DFT results

a mean-field microkinetic model on r2SCAN+rVV10//rev-vdW-DF2 (worse than guessing on published processes) predicts that a thermal ALD recipe for PtSi (pulse order: Pt(CH3)2(CO)2, Si3H8) on PtSi(011) with Si surface termination (b < a < c cell) (doses: 10 Pa for 2 s then 100 Pa for 10 s, with 5 s purges) (remark: this model missed its lab check; growth from the precursor alone may be false; the model has no sink for the precursor's carbon, so any that stays limits growth; saturation is unsure, as dense layers rebuild the surface; unlimited, CVD-like growth from an endless supply of gas, with solid C favoured) has a net growth per cycle (GPC) of Pt at 300 °C of 2.5 atoms/nm², a net growth per cycle (GPC) of Si at 300 °C of 2.5 atoms/nm², a net growth per cycle (GPC) of Pt at 400 °C of 13 atoms/nm² and a net growth per cycle (GPC) of Si at 400 °C of 13 atoms/nm².